Simulation summary

According to HSE06 + spin-orbit coupling, electrons in ZnBeTe2 (space group I-42d) has a 600 K Seebeck coefficient when doped to 1e+18 carriers per cubic centimeter of -578 μV/K, a 600 K Seebeck coefficient when doped to 1e+19 carriers per cubic centimeter of -382 μV/K, a 600 K Seebeck coefficient when doped to 1e+20 carriers per cubic centimeter of -209 μV/K and a 600 K Seebeck coefficient when doped to 1e+21 carriers per cubic centimeter of -101 μV/K.